Within a learned potential, a-Si-Al-Sc-O-N (cation ratio Si:Al:Sc = 69:25:6, N/(N+O) = 0.37) is found to have a volumetric mass density of 2.775 g/cm3, a total atom concentration of 81.268 atoms/nm³ and a mean cation coordination number of 4.148.
a-ZrNbHfOx (Zr:Nb:Hf = 61:20:19) was studied in r2SCAN+rVV10 (remark: a learned potential made the glass), where its volumetric mass density equals 6.100 g/cm3, its Young's modulus of elasticity equals 122.549 GPa, its mean cation coordination number equals 6.368, its average bond length equals 2.100 Å and its formation energy equals -3.493 eV/atom.
Within r²SCAN, Cuᵢ in a-ZrO (atomic ratio Zr:O = 33.3:66.7) (arithmetic mean over sites) (remark: the same calculation in HSE06 failed its lab check; a learned potential made the glass) is found to have a (2+/3+) level relative to the valence band maximum of 0.39 eV, a (1+/2+) level relative to the valence band maximum of 1.30 eV, a (0/1+) level relative to the valence band maximum of 3.66 eV, a (1−/0) level relative to the valence band maximum of 3.22 eV and a (1−/1+) level relative to the valence band maximum of 3.44 eV.
amorphous silicon yttrium oxide (Y/(Si+Y) = 0.18) was studied in r2SCAN+rVV10 (remark: a learned potential made the glass; this method failed its lab check; its conductivities tend to be low), where its Allen–Feldman thermal conductivity κAF at T = 100 K equals 0.414 W/m-K, its Allen–Feldman thermal conductivity κAF at T = 150 K equals 0.564 W/m-K, its Allen–Feldman thermal conductivity κAF at T = 200 K equals 0.669 W/m-K, its Allen–Feldman thermal conductivity κAF at T = 250 K equals 0.745 W/m-K, its Allen–Feldman thermal conductivity κAF at T = 400 K equals 0.882 W/m-K and its Allen–Feldman thermal conductivity κAF at T = 500 K equals 0.933 W/m-K.
Niᵢ in a-Si₃N₄ (arithmetic mean over sites) was studied in HSE (remark: this method missed its lab check in oxides; a learned potential made the glass; only 2 of 6 sites gave a value), where its vertical transition level (+1 → 0) relative to the valence band maximum equals 3.76 eV and its vertical trap depth below the conduction band edge for q = +1 → 0 equals 0.53 eV.
a-Al-Ca-Si-O-N (cation ratio Al:Ca:Si = 66:20:14, N/(N+O) = 0.17) was studied in r2SCAN+rVV10 (remark: a learned potential made the glass; this method failed its lab check; its conductivities tend to be low), where its Allen–Feldman thermal conductivity κAF at T = 100 K equals 0.503 W/m-K, its Allen–Feldman thermal conductivity κAF at T = 150 K equals 0.757 W/m-K, its Allen–Feldman thermal conductivity κAF at T = 200 K equals 0.940 W/m-K, its Allen–Feldman thermal conductivity κAF at T = 250 K equals 1.07 W/m-K, its Allen–Feldman thermal conductivity κAF at T = 400 K equals 1.29 W/m-K and its Allen–Feldman thermal conductivity κAF at T = 500 K equals 1.36 W/m-K.
Within r²SCAN, a-Ge–S (39 at.% Ge and 61 at.% S) (remark: a learned potential made the glass) is found to have a static k value of 10.164.
a-Si-Zr-O-N (cation ratio Si:Zr = 92:8, N/(N+O) = 0.84) was studied in r2SCAN+rVV10 (remark: a learned potential made the glass), where its volumetric mass density equals 3.189 g/cm3, its Young's modulus of elasticity equals 211.683 GPa, its mean cation coordination number equals 4.148, its average bond length equals 1.782 Å and its formation energy equals -1.379 eV/atom.